Calculated properties

r²SCAN+rVV10 run on MgHf(BO3)2 (R-3, #148) finished: shear modulus = 89 GPa, Young's modulus = 224 GPa
DFT-r2SCAN run on LaIrO4 (P2_1/c, #14) finished: bulk modulus = 67 GPa
DFT-r2SCAN run on CaMnO3 (Pnma) finished: lowest optical vibration at Γ = 151 cm⁻¹
DFT-r2SCAN run on MnSiB(011) surface (P2_1/m, #11) finished: surface energy = 2.11 J/m²